Computed values

We ran r²SCAN on a substitutional Er impurity at the B site in zincblende boron nitride and found that its nearest-neighbour Er–N distance, charge state +1 is 1.95 Å, its displacement of Er from the lattice site in charge state +1 is 0.16 Å, its nearest-neighbour Er–N distance, charge state 0 is 1.95 Å and its displacement of Er from the lattice site in charge state 0 is 0.03 Å.